Calculated properties

Calculations on the [1-11]-oriented step edge on the (110) face of W (wolfram) (No. 229) (vicinal model: unreconstructed (5 4 -1), single-height steps, terrace width = 11.6 Å) with DFT (PBEsol) (remark: such dipoles came out smaller than the few measured ones) yield an electric dipole moment of one repeat length of step (positive for work function change ΔΦ < 0) of 0.167 D.